{"compound": "NiInSn", "space_group": "P3m1", "method": "DFT-PBEsol", "formation energy [eV/atom]": -0.04}
{"compound": "GdYbAl2O6", "space_group": "P-3m1", "system": "at 10 GPa", "method": "CHGNet 0.3.0+D3(BJ) (machine-learned potential)", "volume [Å³/atom]": 11.2}